Computed values

compound	symmetry	case	functional	remark	E_form [eV per atom]
Ag2BiGaSe4	P1	P1 order	DFT (r2SCAN)	-	-0.32
Ga3Ni12Ir	P4/mmm, #123	-	MACE-MPA-0 (machine-learned potential)	-	-0.21
ordered ReS0.5Se1.5	P3m1, #156	-	DFT (r2SCAN)	doubtful: it includes the strain energy of another functional's geometry	-0.20
BaAu3Ga	I4mm	-	MACE-MPA-0 (machine-learned potential)	-	-0.57